First-principles data

Task: estimate the r2SCAN result for thiospinel CoRh2S4.
Answer: atomic volume 16.9 Å3/atom

Q: What does PBE give for K2NaAuTe2 (Ibam, No. 72)?
A: The atomic volume is 39.4 Å3/atom.